Computed values

cubic CaMgOsH₆ (No. 216)
functional: r2SCAN meta-GGA
remark: without LO-TO splitting
highest-frequency Γ mode without LO–TO splitting: 2044 cm^-1

orthorhombic ZrOsP (No. 62)
functional: r2SCAN meta-GGA
E_form: -1.03 eV/atom

orthorhombic SrGeTeS (No. 31)
functional: r2SCAN meta-GGA
total magnetic moment per atom: 0.00 μ_B/atom

orthorhombic bismuth sulfide iodide (No. 59)
functional: r²SCAN+rVV10
theoretical Kane energy E_P of the lowest direct interband transition: 1.62 eV
theoretical absorption onset relative to the band gap: 0.11 eV

triclinic lithium peroxide (No. 2)
functional: r2SCAN meta-GGA
total magnetic moment per atom: 0.00 μ_B/atom

orthorhombic LaNi₂RuB₂ (No. 66)
functional: r2SCAN meta-GGA
theoretical density: 8.58 g/cc
decomposition energy (negative if stable): 54 meV/atom
atomisation energy per atom: 5.77 eV/atom
electronic DOS g(E_F): 0.23 per eV per atom

tetragonal Sc₂AlSi₂ (No. 127)
functional: r²SCAN, from the Fermi surface
average plasma frequency: 3.31 eV

monoclinic Al(SCN)S (No. 11)
functional: DFT-LDA
remark: without LO-TO splitting
highest-frequency Γ mode without LO–TO splitting: 2169 cm^-1